ZnO (P63mc) with Hf on 6.25% of the Zn sites (2.6×10²¹ cm⁻³), periodic array of neutral dopants, at the undoped r2SCAN lattice, site symmetry 3m, no spin-orbit coupling by HSE06 on r²SCAN geometries (remark: this method missed its lab check; another form is close in energy, and other methods may prefer it; the Fermi level is uncertain) → Fermi level above the valence band edge 4.384 eV, rise of the absorption edge 2.231 eV
SnS-type monolayer of Pb2STe (Pb and S above, Pb and Te below), nonpolar reference, at the polar phase's lattice by HSE06 on r²SCAN+rVV10 geometries (remark: not checked against measurements) → energy relative to the polar form 90.23 meV per 4-atom cell
gas-phase formation of MoO(SiCl3)Cl2 and SiCl4 from MoOCl3 and Si2Cl6 by silylation by transition-state theory with Eckart tunneling on PBE0-D3(BJ)//ωB97X-D3(BJ) (remark: not checked against measurements) → log10 of the rate constant in cm³ molecule⁻¹ s⁻¹ (100 °C, high-pressure limit) -39.4, log10 of the rate constant in cm³ molecule⁻¹ s⁻¹ (200 °C, high-pressure limit) -34.5, log10 of the rate constant in cm³ molecule⁻¹ s⁻¹ (300 °C, high-pressure limit) -31.3, log10 of the rate constant in cm³ molecule⁻¹ s⁻¹ (400 °C, high-pressure limit) -29.1
HfO2/SiO2/Si0.5Ge0.5(001) (channel strained to Si), O atom (bonded to 2 Si at 1.65 to 1.66 Å with an angle of 139°; 2.3 Å from the defect's centre; 0.1 Å into the Si0.5Ge0.5 from the Si0.5Ge0.5/SiO2 interface at the channel's upper face) at a Si dangling bond (backed by one Ge, one O and one Si) with added Cl (charge 0; 0.2 Å into the Si0.5Ge0.5 from the Si0.5Ge0.5/SiO2 interface at the channel's upper face) in a stack by r²SCAN ΔSCF on HSE06 geometries (remark: atoms' shifts narrowly missed their lab check; one small model of the interface; the alloy is an ordered stand-in) → core-level O 1s binding-energy shift (relative to the same atom without the defect) 0.15 eV
a-In-Zn-O (cation ratio In:Zn = 5:1), metal with a share of the trapped electrons at an O vacancy (charge 0) by r²SCAN ΔSCF (remark: not checked against measurements; a learned potential made the glass; most sites may ionize in a larger cell; some sites aren't minima in HSE06; some sites include a lasting rearrangement of the glass) → core-level In 3d binding-energy shift (relative to its element's mean in the defect-free film, mean over 33 sites where that is In) -0.22 eV, core-level In 3d binding-energy shift (relative to its element's mean in the defect-free film, lowest of 33 sites where that is In) -0.69 eV, core-level In 3d binding-energy shift (relative to its element's mean in the defect-free film, highest of 33 sites where that is In) 0.39 eV, scatter (1σ) of the core-level In 3d binding-energy shift (over 33 sites where that is In) 0.29 eV, core-level In 3d binding-energy shift (relative to its element's mean in the defect-free film, mean over the 9 sites where it's bonded to 3 O) -0.19 eV, core-level In 3d binding-energy shift (relative to its element's mean in the defect-free film, mean over the 17 sites where it's bonded to 4 O) -0.20 eV
reaction Rh(cod)(Cp)* → Rh(Cp)* + cod* on Rh(111) precovered with 7.6 O per nm², 1.57 nm² cell, cod: 1,5-cyclooctadiene by RPBE//rev-vdW-DF2 (remark: the layer has a lower arrangement that the search missed; the saddle has no imaginary mode on a rigid slab; the search may have missed a lower arrangement of the layer; DFT didn't follow the whole path; the clean surface's value is doubtful) → energy of the transition state less that on the clean surface, both relative to the gas 0.42 eV
c-BN, Be atom occupying a B lattice site adjacent to a H interstitial defect, charge -1, spin 1/2, about C3v symmetry, nucleus: N with 3 B at 1.51 to 1.54 Å and 1 Be at 1.68 Å, 1.84 Å from the atom with the most spin, mean of 3 alike by r²SCAN on HSE06 geometries (remark: this charge is never the stable one; in a test radical the isotropic part was over 25% off the all-electron value) → isotropic ¹⁴N hyperfine coupling a 28.5 MHz, axial ¹⁴N hyperfine coupling b (A∥ = a + 2b) 3.53 MHz
NbP (No. 109), free-standing (112) nanofilm (thickness 1.09 nm), 10-atomic-layer slab, asymmetric termination, ordered F adsorption on the Nb-terminated top side at a coverage of 3.4 × 10¹⁴ atoms/cm² by RPBE on rescaled r²SCAN geometries (remark: functionals differ widely on its moments) → largest atomic magnetic moment 0.19 μB, lowest atomic magnetic moment (negative if opposed to the largest) -0.01 μB, net sum of the atomic magnetic moments (per 21-atom cell) 0.26 μB
oxidation of the Si-H bond of Si(OH)3-H by H2O2 in aqueous HF, microsolvated with 3 more H2O, 1 mol/L etchant, pre-formed etchant complex, alternative route, oxidation in several steps by LC-ωPBE-D3(BJ)/SMD//B3LYP-D4 (remark: this method missed its lab check; a structure keeps a stray imaginary mode) → Gibbs energy barrier at 25 °C (largest rise from the reactants or any minimum reached first) 138.5 kJ/mol
the gas-phase reaction CoCp(CO)2 + Si(OCH3)(OSiH3)3 → Co(CH3O)(CO)2 + Si(OSiH3)3(cyclo[CHCHCHCHCH]), second reactant: a molecular model of a methoxy group; surface modeled: silica by ωB97M-V//ωB97X-D3(BJ) (remark: not checked against measurements; a lower saddle may exist) → transition-state enthalpy at 298 K (relative to the separated reactants, triplet path, step 2 of 2) 138.5 kJ/mol
HfZrO4 (Pc), Sr on Hf's site next to Ti on Hf's site, an ordered alloy, in its lowest form at each charge by HSE06 (remark: the pair may not be bound; the supercell may bias an open shell's anisotropy; not checked against measurements) → slope of the formation energy with tensile biaxial strain in the (001) plane (charge -4, Fermi level at the valence band top) -244 meV/%, slope of the formation energy with tensile strain under uniaxial stress along [100] (charge -4, Fermi level at the valence band top) 2 meV/%
hydroxylated bixbyite Y2O3(111), with 3.1 bridging OH per nm², gain peak (mostly the umbrella of CH3 bonded to Si; the lower in wavenumber of 2 such) in the infrared difference spectrum (after less before, reacting groups only, field normal to the surface, 20 cm-1 line width) of the step O-H* + SiMe3(NMe2) → O-SiMe3* + HNMe2, 1.9 nm² cell by r²SCAN+rVV10 (remark: such values missed their lab check in r2SCAN+rVV10; the product may have lower forms) → harmonic wavenumber 1256 cm-1